Computed values

With PBEsol, we obtain for the (010) orthorhombic HfZrTiN₃ surface (Imm2) (t_film = 6.7 Å) an electronic DOS in a window of about ±0.2 eV centered on the Fermi energy of 0.374 states/eV per atom.